{"compound": "Rb2TiSi3O9", "space_group": "P63/m", "method": "r²SCAN shifted to the HSE06 gap", "onset of direct absorption at 1 per μm [eV]": 5.18, "calculated onset above band gap [eV]": 0.08, "onset of direct absorption at 10 per μm [eV]": 5.38, "direct absorption at 589 nm [per μm]": 0.00, "efficiency of an ideal solar cell 0.5 μm thick by direct absorption [%]": 0.0}
{"compound": "monoclinic Ra2TcF8", "space_group": "#12", "method": "r2SCAN", "mean Bader basin volume (Ra) [Å³]": 28.8, "mean Bader basin volume (Tc) [Å³]": 10.6, "mean Bader basin volume (F) [Å³]": 16.8}
{"compound": "ThCoBN", "space_group": "P4/nmm", "method": "r2SCAN", "mean interband ε2 from 800 to 2500 nm": 14}
{"compound": "monoclinic Na3Nd2HoSe6", "space_group": "#12", "method": "r²SCAN+rVV10", "volume [Å³ per atom]": 26.2}
{"compound": "monoclinic V3O5F3", "space_group": "#9", "method": "r²SCAN+U", "electron effective mass [electron masses]": 3.90}
{"compound": "monoclinic CsInPu2Cl8", "space_group": "#10", "method": "r²SCAN+rVV10", "magnetic moment [μB per atom]": 0.00}
{"compound": "Tc2N", "space_group": "P63/mmc", "method": "r2SCAN", "resistivity times mean free path along worst axis [×10⁻¹⁶ Ω m²]": 9.28}
{"compound": "K2TiI2Br4", "space_group": "C2/m", "method": "HSE06", "calculated band gap [eV]": 2.27}
{"compound": "trigonal Ba3Lu2UO9", "space_group": "#164", "method": "HSE06", "calculated least direct gap [eV]": 3.49, "calculated band gap with spin-orbit coupling [eV]": 3.35, "calculated least direct gap with spin-orbit coupling [eV]": 3.35}
{"compound": "PaO2Cl", "space_group": "Cmcm", "method": "r²SCAN+rVV10", "electron mass (along c) [m_e]": 8.1, "electron mass (along a) [m_e]": 15}
{"compound": "ZrAu6Al", "space_group": "C2/m", "method": "r2SCAN", "formation energy [eV per atom]": -0.35}
{"compound": "monoclinic CoP4", "space_group": "#14", "method": "r2SCAN", "calculated band gap [eV]": 0.00}